First-principles data

GGA-PBEsol gives USb [Fm3̄m] a DOS near E_F (about ±0.2 eV) of 3.695 states/eV per atom, a ⟨v_F⟩ of 0.898 10⁵ m/s, a spin polarisation in the vicinity of the Fermi level of 86.15 %, an elastic stiffness constant C11 of 205.8 GPa, an elastic stiffness constant C12 of 16.37 GPa and an elastic stiffness constant C44 of -8.17 GPa.